Computed values

crystal	symmetry	system	method	remark	result
HfO2	Pca21	Sr on Hf's site next to Sr on Hf's site, charge -1, spin 1/2, about C1 symmetry, nucleus: O with 1 O at 2.06 Å and 4 Hf at 2.14 to 2.29 Å, 2.06 Å from the atom with the most spin	DD-PBE0 on HSE06 geometries	the electron may be partly the host's own	isotropic hyperfine interaction with the oxygen-17 nucleus -80.9 MHz; anisotropic part b of the ¹⁷O hyperfine interaction (A∥ = a_iso + 2b) -57.2 MHz; C_Q(¹⁷O) -5.64 MHz; integrated spin magnetization in the atom's Voronoi volume 0.348 electrons
alpha-Al2O3	R-3c	substitutional sodium impurity at the aluminum site (Na_Al), charge +1, spin 3/2, about C3 symmetry, nucleus: O with 4 Al at 1.84 to 2.04 Å, 2.77 Å from the atom with the most spin, mean of 3 alike	r2SCAN on HSE06 geometries	the ground state is unsure; in a test radical the isotropic part was over 25% off the all-electron value	isotropic hyperfine interaction with the oxygen-17 nucleus -1.51 MHz; anisotropic part b of the ¹⁷O hyperfine interaction (A∥ = a_iso + 2b) -1.52 MHz
monoclinic ZrO2	P21/c	substitutional manganese impurity at the zirconium site (Mn_Zr), charge -2, spin 5/2, about C1 symmetry, nucleus: O with 3 Zr at 2.10 to 2.19 Å and 1 Mn at 2.45 Å, 2.45 Å from the atom with the most spin	r2SCAN on HSE06 geometries	in a test radical the isotropic part was over 25% off the all-electron value	isotropic hyperfine interaction with the oxygen-17 nucleus -5.57 MHz; anisotropic part b of the ¹⁷O hyperfine interaction (A∥ = a_iso + 2b) -1.10 MHz
beta-Ga2O3	C2/m	iron-beryllium pair (Fe_Ga–Be_Ga), charge -1, spin 5/2, on the Ga site with 4 O at a mean 1.84 Å and the Ga site with 6 O at a mean 2.00 Å, about C1 symmetry, nucleus: O with 2 Ga at 1.83 Å and 1 Fe at 1.97 Å, 1.97 Å from the atom with the most spin	DD-PBE0 on HSE06 geometries	-	isotropic hyperfine interaction with the oxygen-17 nucleus -15.9 MHz; anisotropic part b of the ¹⁷O hyperfine interaction (A∥ = a_iso + 2b) -2.09 MHz; C_Q(¹⁷O) 5.99 MHz; integrated spin magnetization in the atom's Voronoi volume 0.100 electrons
zircon (ZrSiO4)	-	substitutional fluorine impurity at the oxygen site (F_O), charge 0, spin 1/2, about Cs symmetry, nucleus: O with 1 Si at 1.62 Å and 2 Zr at 2.12 to 2.19 Å, 2.12 Å from the atom with the most spin	hybrid DFT (HSE06)	this charge is never the stable one	isotropic hyperfine interaction with the oxygen-17 nucleus 4.68 MHz; anisotropic part b of the ¹⁷O hyperfine interaction (A∥ = a_iso + 2b) -1.66 MHz; C_Q(¹⁷O) -2.43 MHz; EFG asymmetry parameter η 0.71; integrated spin magnetization in the atom's Voronoi volume 0.035 electrons; l = 0 projected spin population in the atom's PAW sphere -0.001 electrons
hafnon (HfSiO4)	-	phosphorus-phosphorus pair (P_Si–P_Si), charge +1, spin 1/2, about C1 symmetry, nucleus: O with 1 P at 1.68 Å and 2 Hf at 2.11 to 2.19 Å, 1.68 Å from the atom with the most spin	PBEsol on HSE06 geometries	this charge is never the stable one	isotropic hyperfine interaction with the oxygen-17 nucleus -140 MHz; anisotropic part b of the ¹⁷O hyperfine interaction (A∥ = a_iso + 2b) -24.7 MHz; C_Q(¹⁷O) -4.01 MHz; integrated spin magnetization in the atom's Voronoi volume 0.164 electrons
hexagonal La2O3	P-3m1	Fe on La's site, charge +2, spin 7/2, about Cs symmetry, nucleus: O with 1 Fe at 1.91 Å and 3 La at 2.61 to 2.85 Å, 1.91 Å from the atom with the most spin	PBEsol on HSE06 geometries	not a gapped ground state in this method	isotropic hyperfine interaction with the oxygen-17 nucleus -9.14 MHz; anisotropic part b of the ¹⁷O hyperfine interaction (A∥ = a_iso + 2b) 3.01 MHz; C_Q(¹⁷O) 0.92 MHz; integrated spin magnetization in the atom's Voronoi volume 0.578 electrons
ordered Hf0.5Zr0.5O2	Pc	tungsten-magnesium pair (W_Hf–Mg_Hf), polar orthorhombic phase, Hf and Zr in alternate (001) planes, charge -1, spin 1/2, about C1 symmetry, nucleus: O with 2 Zr at 2.13 to 2.22 Å, 1 W at 2.15 Å and 1 Mg at 2.16 Å, 2.15 Å from the atom with the most spin	r2SCAN on HSE06 geometries	in a test radical the isotropic part was over 25% off the all-electron value	isotropic hyperfine interaction with the oxygen-17 nucleus -4.39 MHz; anisotropic part b of the ¹⁷O hyperfine interaction (A∥ = a_iso + 2b) -4.24 MHz
low quartz (SiO2)	-	substitutional osmium impurity at the silicon site (Os_Si), charge +2, spin 1, about C2 symmetry, nucleus: O with 2 Si at 1.58 to 1.62 Å, 3.95 Å from the atom with the most spin, mean of 2 alike	r2SCAN on HSE06 geometries	the ground state is unsure; in a test radical the isotropic part was over 25% off the all-electron value	isotropic hyperfine interaction with the oxygen-17 nucleus -0.53 MHz; anisotropic part b of the ¹⁷O hyperfine interaction (A∥ = a_iso + 2b) -0.69 MHz
bixbyite In2O3	-	molybdenum-gallium pair (Mo_In–Ga_In), charge +2, spin 1/2, on the In site with 6 O at a mean 2.19 Å and the In site with 6 O at a mean 2.19 Å, about C1 symmetry, nucleus: O with 1 Mo at 1.95 Å and 3 In at 2.29 to 2.32 Å, 1.95 Å from the atom with the most spin	hybrid DFT (HSE06)	-	isotropic hyperfine interaction with the oxygen-17 nucleus -3.23 MHz; anisotropic part b of the ¹⁷O hyperfine interaction (A∥ = a_iso + 2b) -7.80 MHz; C_Q(¹⁷O) 2.48 MHz; EFG asymmetry parameter η 0.25; integrated spin magnetization in the atom's Voronoi volume 0.049 electrons; local p-channel spin population (PAW-sphere projection) 0.023 electrons
MgO	Fm-3m	F on O's site next to Ga on Mg's site, charge +1, spin 1/2, about C4v symmetry, nucleus: O with 6 Mg at 2.07 to 2.11 Å, 4.66 Å from the atom with the most spin, mean of 4 alike	PBEsol on HSE06 geometries	this charge is never the stable one	isotropic hyperfine interaction with the oxygen-17 nucleus -6.44 MHz; anisotropic part b of the ¹⁷O hyperfine interaction (A∥ = a_iso + 2b) -0.38 MHz; C_Q(¹⁷O) 0.10 MHz; integrated spin magnetization in the atom's Voronoi volume 0.003 electrons
rutile TiO2	P42/mnm	substitutional rhodium impurity at the titanium site (Rh_Ti), charge +1, spin 1, about Cs symmetry, nucleus: O with 3 Ti at 1.93 to 1.97 Å, 4.02 Å from the atom with the most spin, mean of 4 alike	PBEsol on HSE06 geometries	-	isotropic hyperfine interaction with the oxygen-17 nucleus -0.57 MHz; anisotropic part b of the ¹⁷O hyperfine interaction (A∥ = a_iso + 2b) -0.92 MHz; C_Q(¹⁷O) 1.03 MHz; integrated spin magnetization in the atom's Voronoi volume 0.010 electrons